| crystal | symmetry | case | theory | surface energy per unit area [J/m²] |
|---|---|---|---|---|
| monoclinic C3MnVY2 | C2/m | (101) slab | r2SCAN | 1.60 |